[PBEsol+SOC] NiFe3 (P2/m): net magnetic moment μ = 2.05 μB/atom
[HSE06@PBE] InTlB2O6 (R-3), biaxial ε∥ = -1%, (11-20) plane: computed energy gap = 3.24 eV
[r²SCAN] ScRh2Ga4 (R-3m): elastic stiffness c33 = 222.8 GPa, elastic stiffness c44 = 30.75 GPa, Poisson's ratio (Voigt–Reuss–Hill average) = 0.364, longitudinal wave velocity of the polycrystalline aggregate = 4.901 km/s, speed of sound (shear waves, polycrystal) = 2.269 km/s, elastic Debye temperature θD = 302.6 K
[GGA-PBEsol] MnCr4AgSe8 (F-43m), biaxial ε∥ = -1.6%, (001) plane: net magnetic moment μ = 1.14 μB/atom
[PBEsol+SOC] RuUSb2 (P4/nmm) (remark: doubtful): net magnetic moment μ = 0.13 μB/atom
[r²SCAN] ZrHfSi2C4 (P3m1) (remark: doubtful): CBM effective mass = 0.67 m_e
[r²SCAN] orthorhombic-I HfO2, +2% strain applied along the [100] axis (remark: doubtful): strain energy Es = 4.625 meV atom⁻¹
[SCAN] GaW3C2 (P63/mmc), biaxial ε∥ = -1.6%, (0001) plane: density of states N(E) averaged over approximately EF ± 0.4 eV = 0.600 states/eV per atom